Simulation summary

Task: estimate the r2SCAN meta-GGA result for Zn3SeS2 (space group Imm2).
Answer: shear modulus 34 GPa and E 88 GPa

Task: estimate the r2SCAN meta-GGA result for α-Si3N4.
Answer: high-frequency dielectric constant ε∞ (r2SCAN) 4.01
In experiments on Si3N4 (amorphous), the electronic permittivity is 4.2.